Simulation summary

cleavage of the ReO₂–F bond in gas-phase ReO₂F
functional: r2SCAN-D4//ωB97X-D3(BJ)
remark: not checked against measurements
BDE(0 K): 6.07 eV

monoclinic HfO2 in P21/c, Te on O's site, on the O site with 3 Hf neighbours at a mean 2.08 Å, net spin 1 μB at charge +1 and 0 μB at charge 0
functional: DD-r2SCAN
remark: it has rearranged away from the named sites; one charge is never the lowest (negative U); from an extrapolated curve; such barriers missed their lab check, and real ones can be far lower
classical barrier to electron trapping by the defect in charge state +1, from configuration-coordinate curves: 1.08 eV

isolated Be⁰–Al⁰ atom pair, lowest electronic state found, classical scattering by the repulsive part of the potential, by centre-of-mass energy
functional: scalar-relativistic Hartree-Fock
remark: not checked against measurements
momentum-transfer cross section at 100 eV: 1.56 Å²
momentum-transfer cross section at 300 eV: 0.737 Å²
momentum-transfer cross section at 1000 eV: 0.268 Å²
momentum-transfer cross section at 3000 eV: 0.0834 Å²

NiSi₂ in Fm-3m, boron at an interstitial site (Bᵢ)
functional: PBEsol + defect scattering theory
remark: not checked against measurements; the real crystal may never be dilute in its defects
dilute-limit defect resistivity per at.%: 8.39 μΩ cm per at.%